DFT results

1. (11-20) GaNi3Nb2 surface (space group P6_3/mmc, No. 194): r2SCAN WF 4.53 eV
2. (011) Cr3CN surface (space group Cmcm, No. 63): r2SCAN WF 3.75 eV
3. (211) AgSc2Si2 surface (space group P4/mbm, No. 127): r2SCAN WF 3.97 eV
4. (11-22) Tl3Ho5 surface (space group P6_3/mcm, No. 193): r2SCAN WF 3.39 eV
5. (001) AlYSi surface (space group Cmcm, No. 63): r2SCAN WF 3.99 eV
6. Zr2Nb3Re (space group R-3m), (01-15) surface: r2SCAN WF 3.69 eV
7. (10-1) Bi4Mg2Ba3 surface (space group C2/m, No. 12): r2SCAN+rVV10 WF 3.67 eV
8. Co2NiGe2 (space group Pmma), (013) surface: r2SCAN WF 4.74 eV
9. HfSn2 (space group P6222), (10-11) surface: r2SCAN WF 4.31 eV
10. (001) Pd5MgSb surface (space group P4/mmm, No. 123): r2SCAN WF 4.80 eV
11. (11-23) Rh3Pr2Ge surface (space group R-3m, No. 166): r2SCAN WF 3.22 eV
12. (20-21) Mn6Si2B surface (space group P-62m, No. 189): r2SCAN WF 4.13 eV